Calculated properties

| formula | symmetry | system | theory | remark | result |
|---|---|---|---|---|---|
| Rb3WO3F3 | R3 | As atom occupying an O lattice site, 1 out of 9 | optB88-vdW | doubtful: it includes the strain energy of another functional's geometry | substitution energy 6.10 eV |
| ScTiP | P4/nmm | neutral Ti on the P site, cell size N_atoms = 48 | r²SCAN+D3(BJ) | - | density of states within about 0.4 eV of the Fermi level 0.791 states/eV per atom |
| CdPbO3 | R-3 | (10-11) surface, 9.3 Å film | PBEsol | - | ionization energy 6.51 eV |
| NaLuRuH6 | F-43m | Y atom occupying a Lu lattice site, 1 out of 4 | HSE06 | - | calculated widest gap near the Fermi level 4.036 eV; calculated gap between filled and empty levels 4.036 eV |